Computed values

[r²SCAN] HfTaPt10 (space group C2/m): mean Ta–neighbor distance (12 nearest neighbors) = 2.781 Å, mean Hf–neighbor distance (12 nearest neighbors) = 2.799 Å
[r²SCAN] TaTiB4 (space group Pmma), 2/2 superlattice: mean Ta–neighbor distance (12 nearest neighbors) = 2.412 Å
[r²SCAN] TaTiCo4Al4 (space group Cmmm): mean Ta–neighbor distance (12 nearest neighbors) = 2.841 Å
[r²SCAN] TaNb2Pt3Al6 (space group Cmmm): mean Ta–neighbor distance (12 nearest neighbors) = 2.878 Å
[r²SCAN] Ta3NbAu6 (space group Amm2): mean Ta–neighbor distance (12 nearest neighbors) = 2.892 Å